At the DD-r2SCAN + one-dimensional multiphonon theory with HSE06 coupling level, a Si-on-Hf substitution in HfO₂ (space group Pca2₁, No. 29) (M_tot = 1 μ_B at q = +1, M_tot = 0 μ_B at q = 0) (remark: from an extrapolated curve; near or past the s-wave limit, so it only shows fast capture; such values missed their lab check badly, and real capture can be far faster) shows a direct multiphonon-emission cross section for valence-band hole capture at 300 K, q = 0 of 2.4e-14 cm².

At the HSE06 + one-dimensional multiphonon theory level, C on As's site next to a vacancy of Ga in zinc-blende GaAs (space group F-43m) (net spin 0 μB at charge 0 and 1 μB at charge -1, in a metastable form at charge -1) (remark: the same atoms are lower as another defect; the pair isn't bound at some charges; one vibration describes it poorly; such values missed their lab check badly, and real capture can be far faster) shows a direct MPE electron capture cross section at 300 K (initial charge 0) of 1.3e-15 cm², a direct MPE electron capture cross section at 150 K (initial charge 0) of 6e-16 cm², a direct MPE electron capture cross section at 450 K (initial charge 0) of 1.4e-15 cm², a C_n (300 K, direct multiphonon capture, defect charge q = 0 before capture) of 6e-08 cm³/s and an E_a of the electron capture cross section around 300 K, defect initially in charge state 0 of 0.01 eV.

According to HISS + one-dimensional multiphonon theory with HSE06 coupling, S on C's site next to a vacancy of Si in 4H-SiC (space group P63mc) (on the hexagonal site of C and the quasi-cubic site of Si, net spin 1 μB at charge -1 and 0 μB at charge -2) (remark: such values missed their lab check badly, and real capture can be far faster) has a direct MPE electron capture cross section at 300 K (initial charge -1) of 4.2e-19 cm².

According to HSE06 + one-dimensional multiphonon theory, La on Al's site next to a vacancy of O in alpha-Al2O3 (space group R-3c) (net spin 1 μB at charge +3 and 0 μB at charge +2) (remark: the repulsion is overstated; such values missed their lab check badly, and real capture can be far faster) has a direct multiphonon-emission cross section for valence-band hole capture at 300 K, q = +2 of 2.6e-24 cm², a direct multiphonon-emission cross section for valence-band hole capture at 450 K, q = +2 of 7.6e-23 cm², a C_p (300 K, direct multiphonon capture, defect charge q = +2 before capture) of 2e-17 cm³/s and an activation energy of the hole capture cross section near 300 K for charge state +2 of 0.22 eV.

According to DD-r2SCAN + one-dimensional multiphonon theory with HSE06 coupling, H at an interstitial site next to a S-on-O substitution in α-quartz O₂Si (space group P3₂21, No. 154) (total magnetic moment 1 μB for q = 0 and 0 μB for q = -1, metastable configuration at q = -1) (remark: one charge is never the lowest (negative U); one vibration describes it poorly; such values missed their lab check badly, and real capture can be far faster) has a direct MPE electron capture cross section at 300 K (initial charge 0) of 1.9e-16 cm².

According to DD-r2SCAN + one-dimensional multiphonon theory with HSE06 coupling, C at an interstitial site next to substitutional Pt in diamond cubic Si (total magnetic moment 0 μB for q = 0 and 1 μB for q = -1, metastable configuration at q = -1) (remark: the same atoms are lower as another defect; the spin is unsure; from an extrapolated curve; other routes probably dominate; such values missed their lab check badly, and real capture can be far faster) has a direct MPE electron capture cross section at 300 K (initial charge 0) of 1.8e-20 cm².

At the r2SCAN + one-dimensional multiphonon theory with HSE06 coupling level, an O-site vacancy next to a La-on-Zr substitution in ordered Hf₀.₅Zr₀.₅O₂ (space group Pc, No. 7) (at an O site coordinated by 1 Hf and 2 Zr (mean distance 2.11 Å), magnetic moment 1 μB in charge state +2 and 0 μB in charge state +1) (remark: one charge would lose its carrier to a band; the host also self-traps holes; from an extrapolated curve; such values missed their lab check badly, and real capture can be far faster) shows a direct multiphonon-emission cross section for valence-band hole capture at 300 K, q = +1 of 2.9e-21 cm².

At the HSE06 + one-dimensional multiphonon theory level, Ca on Ga's site next to Cd on Ga's site in wurtzite GaN (space group P63mc) (net spin 1 μB at charge +1 and 0 μB at charge 0) (remark: the spin is unsure; may be a broken-symmetry spin state; such values missed their lab check badly, and real capture can be far faster) shows a direct multiphonon-emission cross section for valence-band hole capture at 300 K, q = 0 of 5.7e-15 cm², a direct multiphonon-emission cross section for valence-band hole capture at 150 K, q = 0 of 5.4e-15 cm², a direct multiphonon-emission cross section for valence-band hole capture at 450 K, q = 0 of 6.4e-15 cm², a C_p (300 K, direct multiphonon capture, defect charge q = 0 before capture) of 5.8e-08 cm³/s and an activation energy of the hole capture cross section near 300 K for charge state 0 of 0.01 eV.

According to HISS + one-dimensional multiphonon theory with HSE06 coupling, a vacancy of Mg in MgO (space group Fm-3m) (net spin 2 μB at charge 0 and 1 μB at charge -1) (remark: the carrier changes its orbital on the way; from an extrapolated curve; near or past the s-wave limit, so it only shows fast capture; such values missed their lab check badly, and real capture can be far faster) has a direct multiphonon-emission cross section for valence-band hole capture at 300 K, q = -1 of 3.7e-13 cm².

According to DD-r2SCAN + one-dimensional multiphonon theory with HSE06 coupling, N on B's site in BN (space group F-43m) (net spin 0 μB at charge 0 and 1 μB at charge -1) (remark: a lower electronic state was found; from an extrapolated curve; such values missed their lab check badly, and real capture can be far faster) has a direct MPE electron capture cross section at 300 K (initial charge 0) of 2e-16 cm².

According to r2SCAN + one-dimensional multiphonon theory with HSE06 coupling, interstitial O next to a W-on-In substitution in GaInO₄Zn (space group P2/m, No. 10) (with an ordered cation distribution, In sublattice site surrounded by 6 O at 2.19 Å on average, net spin moment 0 μB when the charge is +1 and 1 μB when it is 0, in a metastable geometry when it is +1) (remark: one charge would lose its carrier to a band; other routes probably dominate; such values missed their lab check badly, and real capture can be far faster) has a direct MPE electron capture cross section at 300 K (initial charge +1) of 8.2e-19 cm² and a direct multiphonon-emission cross section for valence-band hole capture at 300 K, q = 0 of 3.5e-21 cm².

At the HISS + one-dimensional multiphonon theory with HSE06 coupling level, a Sc-on-Ti substitution in anatase O₂Ti (space group I4₁/amd, No. 141) (M_tot = 0 μ_B at q = +1, M_tot = 1 μ_B at q = 0) (remark: the same atoms are lower as another defect; the spin is unsure; may be a broken-symmetry spin state; the carrier changes its orbital on the way; the host also self-traps holes; from an extrapolated curve; such values missed their lab check badly, and real capture can be far faster) shows a direct multiphonon-emission cross section for valence-band hole capture at 300 K, q = 0 of 1e-14 cm².

At the DD-r2SCAN + one-dimensional multiphonon theory with HSE06 coupling level, a S-on-O substitution in monoclinic Ga₂O₃ (3-fold Ga-coordinated O site, mean distance 1.91 Å, total magnetic moment 1 μB for q = +1 and 0 μB for q = 0) (remark: one charge is never the lowest (negative U); the host also self-traps holes; such values missed their lab check badly, and real capture can be far faster) shows a direct multiphonon-emission cross section for valence-band hole capture at 300 K, q = 0 of 4.2e-16 cm².

According to r2SCAN + one-dimensional multiphonon theory with HSE06 coupling, an Al-site vacancy next to a Sc-on-Al substitution in wurtzite AlN (M_tot = 2 μ_B at q = -1, M_tot = 1 μ_B at q = -2) (remark: from an extrapolated curve; other routes probably dominate; such values missed their lab check badly, and real capture can be far faster) has a direct multiphonon-emission cross section for valence-band hole capture at 300 K, q = -2 of 3.1e-20 cm².

At the HISS + one-dimensional multiphonon theory with HSE06 coupling level, N at an interstitial site in monoclinic O₂Zr (total magnetic moment 0 μB for q = +1 and 1 μB for q = 0, metastable configuration at q = +1) (remark: a lower electronic state was found; one charge is never the lowest (negative U); the carrier changes its orbital on the way; one vibration describes it poorly; from an extrapolated curve; other routes probably dominate; such values missed their lab check badly, and real capture can be far faster) shows a direct MPE electron capture cross section at 300 K (initial charge +1) of 1.3e-22 cm².

At the HSE06 + one-dimensional multiphonon theory level, a Ca-on-In substitution in cubic In₂O₃ (6-fold O-coordinated In site, mean distance 2.18 Å, total magnetic moment 1 μB for q = 0 and 0 μB for q = -1) (remark: the same atoms are lower as another defect; such values missed their lab check badly, and real capture can be far faster) shows a direct MPE electron capture cross section at 300 K (initial charge 0) of 1.2e-17 cm², a direct MPE electron capture cross section at 150 K (initial charge 0) of 3.7e-18 cm², a direct MPE electron capture cross section at 450 K (initial charge 0) of 2.2e-17 cm², a C_n (300 K, direct multiphonon capture, defect charge q = 0 before capture) of 2.9e-10 cm³/s and an E_a of the electron capture cross section around 300 K, defect initially in charge state 0 of 0.04 eV.